| crystal | symmetry | case | theory | remark | result |
|---|---|---|---|---|---|
| TiAl3C3 | P63/mmc | +1% biaxial strain in the (0001) plane | GGA-PBE | - | computed VBM–CBM gap 0.00 eV |
| CuPt-ordered In2SbAs | R3m | -1.2% biaxial strain in the (0001) plane | GGA-PBEsol | doubtful | electronic DOS in a window of about ±0.2 eV centered on the Fermi energy 0.034 states/eV per atom |